Computed values

Calculations on a neutral boron vacancy defect in rhombohedral ABBF [#146] (in the boron-rich limit) with r²SCAN+rVV10 yield an E_form of 11.24 eV.
With r2SCAN, we obtain for a neutral nitrogen vacancy defect in monoclinic AlIn4N5 [#8] (in the nitrogen-rich limit) an E_form of 0.47 eV.
Calculations on a neutral Bi vacancy in BiInSe3 [R3m] (Bi-rich) with r²SCAN+rVV10 yield an E_form of 2.75 eV.
With r2SCAN, we obtain for a neutral oxygen vacancy defect in tetragonal NbCoBa2O6 [#139] (in the oxygen-rich limit) an E_form of 2.07 eV.
Calculations on a neutral O vacancy in YZn3AlTi3O12 [R-3] (O-rich) with r2SCAN yield an E_form of 5.48 eV.
Calculations on a neutral oxygen vacancy defect in orthorhombic TiMnO4 [#18] (in the oxygen-rich limit) with r2SCAN yield an E_form of 2.60 eV.
Calculations on a neutral thallium vacancy defect in tetragonal Zn2AgTlSe4 [#121] (in the thallium-rich limit) with r2SCAN yield an E_form of 2.85 eV.
With r2SCAN, we obtain for a neutral carbon vacancy defect in hexagonal TaHfC2 [#194] (in the carbon-rich limit) an E_form of 0.53 eV.
Calculations on a neutral nitrogen vacancy defect in orthorhombic CoBaN [#62] (in the nitrogen-rich limit) with r2SCAN yield an E_form of 3.15 eV.
With r2SCAN, we obtain for a neutral zirconium vacancy defect in hexagonal NbZrBa2O6 [#187] (in the zirconium-rich limit) an E_form of 3.29 eV.
With r²SCAN+rVV10, we obtain for a neutral Te vacancy in NaSr3GaAs2Te2 [P21/c] (Te-rich) an E_form of 4.47 eV.
Calculations on a neutral oxygen vacancy defect in cubic OsCaK2O6 [#225] (in the oxygen-rich limit) with r²SCAN+U yield an E_form of 1.47 eV.
Calculations on a neutral Si vacancy in Si37C35 [P3m1] (Si-rich) with r2SCAN yield an E_form of 0.96 eV.
Calculations on a neutral barium vacancy defect in orthorhombic NiBa2H4 [#62] (in the barium-rich limit) with r²SCAN+rVV10 yield an E_form of 2.82 eV.
Calculations on a neutral vanadium vacancy defect in cubic V2TiO7 [#205] (in the vanadium-rich limit) with r2SCAN yield an E_form of 11.35 eV.
With r²SCAN+U, we obtain for a neutral oxygen vacancy defect in rhombohedral WTeO6 [#148] (in the oxygen-rich limit) an E_form of 2.06 eV.
With r²SCAN+rVV10, we obtain for a neutral In vacancy in CuAu-ordered InGaSb2 [P-4m2] (In-rich) an E_form of 2.04 eV.
Calculations on a neutral nickel vacancy defect in rhombohedral FeNi12O13 [#148] (in the nickel-rich limit) with r²SCAN+U yield an E_form of 0.70 eV.
Calculations on a neutral O vacancy in CoHfO3 [R-3] (O-rich) with r²SCAN+U yield an E_form of 6.74 eV.
With r2SCAN, we obtain for a neutral copper vacancy defect in orthorhombic Au3CuU2 [#69] (in the copper-rich limit) an E_form of 1.00 eV.
With r²SCAN+rVV10, we obtain for a neutral bismuth vacancy defect in rhombohedral Sn3Bi2Se6 [#166] (in the bismuth-rich limit) an E_form of 1.45 eV.
Calculations on a neutral copper vacancy defect in monoclinic CuLaOI2 [#11] (in the copper-rich limit) with r2SCAN yield an E_form of -0.11 eV.
Calculations on a neutral oxygen vacancy defect in cubic NbBa2TlO6 [#225] (in the oxygen-rich limit) with HSE06 yield an E_form of 2.27 eV.
Calculations on a neutral sulfur vacancy defect in trigonal SnSr2S3 [#164] (in the sulfur-rich limit) with HSE06+D3 yield an E_form of 3.47 eV.